Computed values

At the r2SCAN+rVV10 level, melt-quenched amorphous Ti19.8La16.2O64 (remark: a learned potential made the glass) shows a mass density ρ_m of 5.186 g/cm³, an E of 99.3 GPa, an average number of nearest neighbors per cation of 6.40, an average distance between bonded atoms of 2.236 Å and a formation energy of -3.58 eV/atom.
At the r2SCAN+rVV10 level, amorphous In51Ge29W20 oxide (remark: a learned potential made the glass) shows a mass density ρ_m of 6.240 g/cm³, an E of 81.3 GPa, an average number of nearest neighbors per cation of 5.27, an average distance between bonded atoms of 2.003 Å and a formation energy of -1.91 eV/atom.
At the r²SCAN level, amorphous As50P8Se42 (remark: a learned potential made the glass) shows a static dielectric constant ε_0 of 11.8.
According to r²SCAN, melt-quenched amorphous Zn18.1Ga11.1Sn8.2Si3.7O58.8 (remark: a learned potential made the glass) has a static dielectric constant ε_0 of 12.7.
According to r²SCAN, amorphous Si63Al37 oxynitride with 58% N (remark: a learned potential made the glass) has a static dielectric constant ε_0 of 8.37.
According to HSE06, amorphous Ge40Ga15Si5S40 (remark: a learned potential made the glass) has a computed E_g (without band tails) of 1.85 eV.
According to r2SCAN with HSE06's shift, melt-quenched amorphous Si19.4B18.6O52.7N9.3 (remark: a learned potential made the glass) has a computed Tauc gap of 5.87 eV and a refractive index n at λ = 633 nm of 1.536.
According to r2SCAN+rVV10, melt-quenched amorphous Si23.4B7.1P3.4O66 (remark: a learned potential made the glass) has a mass density ρ_m of 2.222 g/cm³, an E of 58.3 GPa, an average number of nearest neighbors per cation of 3.84, an average distance between bonded atoms of 1.569 Å and a formation energy of -2.80 eV/atom.
According to r²SCAN, amorphous Ta50Ti38Bi12 oxide (remark: a learned potential made the glass) has a static dielectric constant ε_0 of 24.4.
At the r2SCAN with HSE06's shift level, melt-quenched amorphous La28.6Ba8.2Hf4.1O59.2 (remark: a learned potential made the glass) shows a computed Tauc gap of 4.70 eV and a refractive index n at λ = 633 nm of 2.039.
According to a learned potential, non-crystalline SiO2–TiO2 (91 mol% SiO2, 9 mol% TiO2) has a ρ_mass of 2.226 g/cm³, an atomic density of 65.00 atoms/nm³ and a coordination number averaged over all cations of 4.019.
At the r2SCAN with HSE06's shift level, melt-quenched amorphous Zr31.7Ba5.6O50.2N12.5 (remark: a learned potential made the glass) shows a computed Tauc gap of 3.67 eV and a refractive index n at λ = 633 nm of 2.288.
According to r²SCAN, amorphous Al72Pb28 oxide (remark: a learned potential made the glass) has a static dielectric constant ε_0 of 11.7.
According to r²SCAN, melt-quenched amorphous Si18.8P10.3K5.1O65.8 (remark: a learned potential made the glass) has a static dielectric constant ε_0 of 4.77.
At the r²SCAN level, amorphous Si oxynitride with 32% N (remark: a learned potential made the glass) shows a static dielectric constant ε_0 of 5.41.
According to r2SCAN with HSE06's shift, melt-quenched amorphous Si22.2Al14.8O56.1N6.9 (remark: a learned potential made the glass) has a computed Tauc gap of 5.94 eV and a refractive index n at λ = 633 nm of 1.590.
According to a learned potential, melt-quenched amorphous germanium-antimony-sulfur (22 at.% Ge, 19 at.% Sb and 59 at.% S) has a ρ_mass of 3.459 g/cm³, an atomic density of 35.89 atoms/nm³ and an average number of nearest neighbors per atom of 2.654.
At the a learned potential level, melt-quenched amorphous germanium-arsenic-selenium-sulfur (11.5 at.% Ge, 24 at.% As, 36.8 at.% Se and 27.7 at.% S) shows a ρ_mass of 3.554 g/cm³, an atomic density of 33.31 atoms/nm³ and an average number of nearest neighbors per atom of 2.474.
According to r²SCAN, amorphous cobalt-iron-boron (77 at.% Co, 11 at.% Fe and 12 at.% B) (remark: a learned potential made the glass) has a mass density ρ_m of 8.448 g/cm³, an average number of nearest neighbors per atom of 12.3, an average distance between bonded atoms of 2.455 Å and a formation energy of 0.0571 eV/atom.
According to r2SCAN with HSE06's shift, melt-quenched amorphous Si19.8K11.9P5.5Na2.4O60.5 (remark: a learned potential made the glass) has a computed Tauc gap of 6.36 eV and a refractive index n at λ = 633 nm of 1.478.
According to r2SCAN with HSE06's shift, melt-quenched amorphous AsSe6S3 (remark: a learned potential made the glass) has a refractive index n at λ = 1550 nm of 2.501.
At the r2SCAN with HSE06's shift level, amorphous Si70B30 oxide (remark: a learned potential made the glass) shows a computed Tauc gap of 8.36 eV and a refractive index n at λ = 633 nm of 1.463.
According to r2SCAN+rVV10, melt-quenched amorphous Zn37Ga5.7Al4.7O52.6 (remark: a learned potential made the glass) has a mass density ρ_m of 5.187 g/cm³, an E of 92.6 GPa, an average number of nearest neighbors per cation of 4.17, an average distance between bonded atoms of 1.948 Å and a formation energy of -1.79 eV/atom.
According to r2SCAN+rVV10, melt-quenched amorphous Ge5Sb2S3 (remark: a learned potential made the glass) has a mass density ρ_m of 4.652 g/cm³, an E of 44.9 GPa, an average number of nearest neighbors per atom of 3.25, an average distance between bonded atoms of 2.499 Å and a formation energy of -0.0211 eV/atom.
At the r2SCAN+rVV10 level, melt-quenched amorphous Ta16La7.7Nb7.1O69.2 (remark: a learned potential made the glass) shows a mass density ρ_m of 6.664 g/cm³, an E of 77.5 GPa, an average number of nearest neighbors per cation of 6.21, an average distance between bonded atoms of 2.138 Å and a formation energy of -3.19 eV/atom.
At the r2SCAN+rVV10 level, melt-quenched amorphous Si39.6La3O4.6N52.8 (remark: a learned potential made the glass) shows a mass density ρ_m of 3.386 g/cm³, an E of 232 GPa, an average number of nearest neighbors per cation of 4.27, an average distance between bonded atoms of 1.849 Å and a formation energy of -1.28 eV/atom.
According to r2SCAN+rVV10, melt-quenched amorphous Si20.8La12.5Al8.3O29.2N29.2 (remark: a learned potential made the glass) has a mass density ρ_m of 4.265 g/cm³, an E of 119 GPa, an average number of nearest neighbors per cation of 4.86, an average distance between bonded atoms of 2.088 Å and a formation energy of -2.30 eV/atom.
At the r2SCAN with HSE06's shift level, melt-quenched amorphous Bi20La20O60 (remark: a learned potential made the glass) shows a computed Tauc gap of 3.28 eV and a refractive index n at λ = 633 nm of 2.202.
At the r2SCAN+rVV10 level, melt-quenched amorphous boron-carbon (36 at.% B and 64 at.% C, density 2.359 g/cm³) (remark: a learned potential made the glass) shows an E of 295 GPa, an average number of nearest neighbors per atom of 3.58, an average distance between bonded atoms of 1.564 Å, a formation energy of 0.437 eV/atom and a pressure P of -0.78 GPa.
At the r²SCAN level, amorphous Hf61Lu39 oxynitride with 50% N (remark: a learned potential made the glass) shows a static dielectric constant ε_0 of 23.3.
At the r²SCAN level, melt-quenched amorphous Ti11.1Si10.4Nb10.1O68.4 (remark: a learned potential made the glass) shows a static dielectric constant ε_0 of 12.0.
According to r2SCAN+rVV10, melt-quenched amorphous SiC19 (density 3.317 g/cm³) (remark: a learned potential made the glass) has an E of 782 GPa, an average number of nearest neighbors per atom of 3.91, an average distance between bonded atoms of 1.579 Å, a formation energy of 0.568 eV/atom and a pressure P of 9.1 GPa.